[TM] Nb4Pb4BiSb3 in I4mm: density of states within about 0.4 eV of the Fermi level = 0.428 states/eV per atom
[mBEEF] AlHfPd6 in Amm2: density of states within about 0.4 eV of the Fermi level = 0.490 states/eV per atom
[r²SCAN] AlMo4TiW2 in R3m: density of states within about 0.4 eV of the Fermi level = 0.799 states/eV per atom
[r²SCAN] Zr4Co3NiSi4 in Pm, +1.5% shear strain between [010] and [001]: density of states within about 0.4 eV of the Fermi level = 0.651 states/eV per atom, energy relative to the unstrained cell = 1.322 meV/atom, shear stress = 1.917 GPa
[r²SCAN] Ir7Sb in Fm-3m: density of states within about 0.4 eV of the Fermi level = 0.696 states/eV per atom, shear modulus (Hill average) = 177.3 GPa, Young's modulus (Hill average) = 450.7 GPa, elastic constant C11 = 583.2 GPa, elastic constant C12 = 165.4 GPa, elastic constant C13 = 236.4 GPa
[GGA-PBEsol] CoGa2Ni in P4/mmm, P4/mmm order with 33% unlike pairs: density of states within about 0.4 eV of the Fermi level = 0.520 states/eV per atom, energy relative to the P4/mmm order with 11% unlike pairs = 5.598 meV/atom
[r²SCAN] CrS2 in Fd-3m: density of states within about 0.4 eV of the Fermi level = 0.555 states/eV per atom, spin polarisation near the Fermi level = 67.67 %, largest spin moment on one atom = 2.552 μB
[r²SCAN] La3TiSb5 in P63/mcm, -3% uniaxial strain along [11-20], other dimensions held (remark: doubtful): density of states within about 0.4 eV of the Fermi level = 0.374 states/eV per atom
[GGA-PBEsol] Se5Sn4TeZn2 in P3m1, on the lattice of Hg4Zn2Se5Te: density of states within about 0.4 eV of the Fermi level = 0.280 states/eV per atom
[r2SCAN+rVV10] Nb2Ta2S5Se3 in P3m1, at 3 GPa: density of states within about 0.4 eV of the Fermi level = 0.478 states/eV per atom
[TM] C2N3Ti8 in C2/m, +1.5% biaxial strain in the (001) plane, other dimensions held: density of states within about 0.4 eV of the Fermi level = 0.535 states/eV per atom
[vdW-DF-cx] NbPt in Pnma, on the lattice of NbCo: density of states within about 0.4 eV of the Fermi level = 0.663 states/eV per atom
[LDA] Ca3Cl2Cu2O4 in I4/mmm: density of states within about 0.4 eV of the Fermi level = 0.147 states/eV per atom
[r²SCAN] Mn3Fe3Co2Ni4 in P2/m: density of states within about 0.4 eV of the Fermi level = 0.482 states/eV per atom, spin polarisation near the Fermi level = -46.34 %, largest spin moment on one atom = 3.562 μB
[GGA-PBEsol] LaFeSnN in P4/nmm, no spin: density of states within about 0.4 eV of the Fermi level = 1.102 states/eV per atom, energy relative to the ferromagnetic start = 451.8 meV per Fe atom
[r²SCAN] CdCu2S3SeSn in Cm, Cm order with 50% unlike pairs: density of states within about 0.4 eV of the Fermi level = 0.238 states/eV per atom, energy relative to the Cm order with 67% unlike pairs = 80.65 meV/atom
[GAM] AgAl15Nb3Ni2 in Cm: density of states within about 0.4 eV of the Fermi level = 0.441 states/eV per atom
[HISS] Au7AgCuSn3 in Imm2, -1.2% uniaxial strain along [010]: density of states within about 0.4 eV of the Fermi level = 0.264 states/eV per atom
[PBEsol+SOC] CsUZrTe5 in Pmma: density of states within about 0.4 eV of the Fermi level = 0.832 states/eV per atom, largest spin moment on one atom = 1.439 μB, largest orbital moment on one atom, in size = 2.140 μB
[HSE] Ni6CoSi7 in P4/mmm, -1.5% biaxial strain in the (100) plane, other dimensions held: density of states within about 0.4 eV of the Fermi level = 0.204 states/eV per atom, energy relative to the unstrained cell = 6.540 meV/atom, mean in-plane stress, positive in tension = -6.377 GPa
[GGA-PBEsol] AlN7Sc6 in I4/mmm: density of states within about 0.4 eV of the Fermi level = 0.035 states/eV per atom
[r2SCAN+D3(BJ)] C4N5S3 in P-1, at 4 GPa: density of states within about 0.4 eV of the Fermi level = 0.147 states/eV per atom
[AM05] MoNb2P5Ta2 in P-6m2, P-6m2 order with 20% unlike pairs: density of states within about 0.4 eV of the Fermi level = 0.306 states/eV per atom
[LAK] NbMoTi2O8 in C222: density of states within about 0.4 eV of the Fermi level = 0.187 states/eV per atom, spin polarisation near the Fermi level = 77.54 %, largest spin moment on one atom = 2.277 μB
[GGA-PBEsol] Co2Nb in P63/mmc: density of states within about 0.4 eV of the Fermi level = 1.459 states/eV per atom, spin polarisation near the Fermi level = -6.14 %, largest spin moment on one atom = 0.574 μB
[GGA-PBEsol] Co3Ni2Pt in I41/amd, +1.2% biaxial strain in the (001) plane: density of states within about 0.4 eV of the Fermi level = 1.179 states/eV per atom, spin polarisation near the Fermi level = -62.10 %, largest spin moment on one atom = 1.734 μB, energy relative to the unstrained cell = 2.612 meV/atom, mean in-plane stress, positive in tension = 3.154 GPa
[GFN1-xTB (tight binding)] Mo3NbS3Se5 in P3m1, at 1 GPa (remark: doubtful: it relaxed to a cell whose proportions differ from the given one's by over 8%): density of states within about 0.4 eV of the Fermi level = 0.319 states/eV per atom
[GGA-PBEsol] In3Rh2Ru in I4/mmm, +2.25% biaxial strain in the (001) plane, other dimensions held: density of states within about 0.4 eV of the Fermi level = 0.376 states/eV per atom, energy relative to the unstrained cell = 18.50 meV/atom, mean in-plane stress, positive in tension = 7.923 GPa
[GGA-PBEsol] AlGeMn in Pmmn, spins 90° spiral: density of states within about 0.4 eV of the Fermi level = 0.684 states/eV per atom, largest spin moment on one atom = 1.745 μB, energy relative to the parallel start = 107.6 meV per Mn atom; vs experiment: AlGeMn (Cu2Sb type, P4/nmm): ordered moment 1.7 μB (for Mn, M(I) site)
[r²SCAN] AlIr3Pd3Pt in C2/c, on the lattice of Ni3PtPd3Al: density of states within about 0.4 eV of the Fermi level = 0.837 states/eV per atom
[LDA] Ag9Cu3Sn4 in Pm: density of states within about 0.4 eV of the Fermi level = 0.244 states/eV per atom
[MS-PBEl] Nb3Se8Zr in R-3m, +2.4% biaxial strain in the (0001) plane, other dimensions held: density of states within about 0.4 eV of the Fermi level = 0.559 states/eV per atom